Calculated properties

Task: estimate the r2SCAN+rVV10 result for BaIrSb2 in Cmcm, No. 63.
Answer: interband ε2 (3 eV) 8.9 and interband ε2 (5 eV) 8.0

Task: estimate the DFT (r2SCAN) result for YNiBi in P63mc, No. 186.
Answer: interband ε2 (3 eV) 14 and interband ε2 (5 eV) 9.1

Task: estimate the DFT (r2SCAN) result for ScAu5 in Cmmm, No. 65.
Answer: interband ε2 (0.5 eV) 53, interband ε2 (0.75 eV) 42, interband ε2 (1 eV) 31, interband ε2 (1.25 eV) 23, interband ε2 (1.5 eV) 20 and interband ε2 (2 eV) 12

Task: estimate the DFT (r2SCAN) result for Mg5ZrPd6 in Immm.
Answer: interband ε2 (3 eV) 8.4 and interband ε2 (5 eV) 5.1